| Crystal | Space group | System | Theory | Absolute Seebeck coefficient S(T = 300 K) at doping level N = 1e+18 cm⁻³ [uV/K] | Absolute Seebeck coefficient S(T = 300 K) at doping level N = 1e+19 cm⁻³ [uV/K] | Absolute Seebeck coefficient S(T = 300 K) at doping level N = 1e+20 cm⁻³ [uV/K] | Absolute Seebeck coefficient S(T = 300 K) at doping level N = 1e+21 cm⁻³ [uV/K] |
|---|---|---|---|---|---|---|---|
| Ca2BiSbO6 | R3 | holes | HSE06 with spin–orbit coupling | 693 | 495 | 299 | 116 |